* α-iron disilicide, titanium substituting for silicon (TiSi), 1 of 16 replaced: rev-vdW-DF2 density of states within about 0.4 eV of the Fermi energy 0.443 states/eV per atom
* Pb8S3Se3Te2 [Pm]: HISS+SOC calculated maximum gap around the Fermi energy 0.833 eV, calculated highest occupied to lowest unoccupied eigenvalue gap 0.833 eV
* CoFePt2 [I4/mmm]: EAM (force field) K_0 224 GPa
* O5TaV [Pnma], iridium substituting for vanadium (Ir_{V}), 1 of 4 replaced: TPSSh calculated maximum gap around the Fermi energy 1.787 eV, calculated highest occupied to lowest unoccupied eigenvalue gap 1.787 eV